First-principles data

Ni-doped Σ3 (111)[11̄0] symmetric tilt grain boundary in bcc Mo, 1 solute atom per 0.69 nm²
functional: r2SCAN
remark: only its sign was checked against measurements
Rice-Wang change in the work of separation per solute atom (negative if embrittling) (solute at its most stable site on either fracture surface): 0.36 eV
change in the work of separation per area (solute at its most stable site on either fracture surface): 0.08 J/m²